First-principles data

Ni3GaSb (space group P-6m2), (0001) surface, no spin / r2SCAN / surface energy: 1.57 J/m2
RhTaO4 (space group I41md) / HSE06 / theoretical least direct gap: 2.75 eV / density: 8.65 g/cm³ / energy above competing phases: 10 meV/atom
KCa2Ni2Ru4P6 (space group I4/mmm) / r2SCAN / shear modulus: 53 GPa / Young's modulus: 131 GPa
B5Sc3Si (space group #63) / r2SCAN / volume: 11.0 Å³/atom
silver hydrogen fluoride (space group #205) / HSE06 / theoretical band gap: 3.40 eV
Ta3Sn2B4 (tantalum tin boride) (space group #71), (001) slab / r2SCAN / adsorption energy of whole H2O in r2SCAN: -0.09 eV
LaMg2TaN4 (space group I-42m) / PBEsol, at the ground state's structure / estimated depth of Ce³⁺'s 5d level below the conduction band: 0.11 eV
Rh3Cu2Al4 intermetallic (space group #139), (001) slab / r2SCAN / work function: 4.69 eV
Zr5Pd5Cu2Au8 intermetallic (space group #13) / r2SCAN / bulk modulus: 166 GPa
wurtzite ZnS (space group P63mc), interstitial H / r2SCAN, against HSE06's band edges / defect's donor level, below the conduction-band bottom: 1.29 eV / defect's acceptor level, above the valence-band top: 2.15 eV / defect's deepest level, from the nearer band edge: 1.29 eV / formation energy of interstitial H⁺ at the valence-band top: 0.40 eV
Y3ScSb4 (yttrium scandium antimonide) (space group #221) / r2SCAN+rVV10 / formation energy: -1.31 eV/atom
Fe3PtC (iron platinum carbide) (space group #221) / r2SCAN / magnetic moment: 1.75 μB/atom
MoNiP (molybdenum nickel phosphide) (space group #189), (20-21) slab, no spin / r2SCAN / work function: 4.46 eV
Y2Pd2O7 (yttrium palladium oxide) (space group #227), point defect Ca_Y / the study of a defect (r2SCAN+rVV10, against HSE06's band edges, with one trapped carrier's self-interaction removed) / defect's formation energy in mid-gap, under the growth that favours it: 1.46 eV
CsTa2WS6 (space group P63/mcm), (0001) surface / r2SCAN / work function: 1.73 eV
Ru2ZrGe (ruthenium zirconium germanide) (space group #225) / r2SCAN+rVV10 / magnetic moment: 0.00 μB/atom